Simulation summary

crystal & symmetry & functional & density of states within about 0.4 eV of the Fermi level [states/eV per atom] \\
\hline
BeCuAgGeTe$_4$ & I-4 & rVV10 & 0.313 \\
Ta$_5$Ag & P2/m & DFT (LDA) & 1.005 \\